Computed values

According to r2SCAN, cubic TiNb3N4 (Pm-3m) has a bulk modulus of 319 GPa.
At the r2SCAN level, tetragonal Ba2MgAg3Al4 (P-4m2) shows a field gradient Vzz (Ba) of 3.86 ×10²¹ V/m², a field gradient's asymmetry (Ba) of 0.17, a quadrupole coupling size (Ba) of 22.0 MHz, a highest NQR line (Ba) of 11.1 MHz, a field gradient Vzz (Mg) of -0.55 ×10²¹ V/m² and a field gradient's asymmetry (Mg) of 0.00.
At the r2SCAN level, orthorhombic Ti2GaAl5 (Pbam) shows an interband ε2 (3 eV) of 15 and an interband ε2 (5 eV) of 16.
According to r2SCAN, monoclinic niobium(IV) oxide (C2/m) has an electrons per atom (filled shells, Nb 4d) of 2.9, a band centre from the Fermi level (filled shells, Nb 4d) of -5.27 eV, an electrons per atom (filled shells, O 2p) of 4.8 and a band centre from the Fermi level (filled shells, O 2p) of -5.96 eV.
At the r2SCAN level, monoclinic Y2Cu7Al3 (P2/m) shows an interband ε2 (0.5 eV) of 114, an interband ε2 (0.75 eV) of 51, an interband ε2 (1 eV) of 25, an interband ε2 (1.25 eV) of 18, an interband ε2 (1.5 eV) of 14 and an interband ε2 (2 eV) of 7.9.
According to r2SCAN+rVV10, monoclinic C11H13CuNO6 (P21) has a volume of 9 Å³ per atom.
According to r2SCAN, hexagonal Ti6PdBi2 (P-62m) has a field gradient Vzz (Pd) of 12.5 ×10²¹ V/m², a field gradient's asymmetry (Pd) of 0.06, a quadrupole coupling size (Pd) of 199 MHz, a highest NQR line (Pd) of 59.7 MHz, a field gradient Vzz (Bi) of 14.9 ×10²¹ V/m² and a field gradient's asymmetry (Bi) of 0.15.
At the r2SCAN+rVV10 level, monoclinic C18H8N5S2 (P21/m) shows a mean Bader charge (C) of 0.20 e, a mean Bader charge (H) of 0.11 e, a mean Bader charge (N) of -1.30 e and a mean Bader charge (S) of 1.00 e.
According to r2SCAN, monoclinic Ni2RhCu2 (C2/m) has a volume of 12 Å³ per atom.
According to r2SCAN, hexagonal Mg6PdSn2 (P-62m) has an interband ε2 (0.5 eV) of 59, an interband ε2 (0.75 eV) of 28, an interband ε2 (1 eV) of 17, an interband ε2 (1.25 eV) of 26, an interband ε2 (1.5 eV) of 28 and an interband ε2 (2 eV) of 35.
According to r2SCAN, K2CaRhO4 (P2/m) has a site moments (Rh) of 0.50 μB.
According to r2SCAN+U shifted to the HSE06 gap, FeCrV2O8 (C2/m) has an onset of direct absorption at 1 per μm of 3.25 eV, a theoretical onset above band gap of 0.23 eV, an onset of direct absorption at 10 per μm of 3.56 eV, a direct absorption at 589 nm of 0.00 per μm and an efficiency of an ideal solar cell 0.5 μm thick by direct absorption of 3.2 %.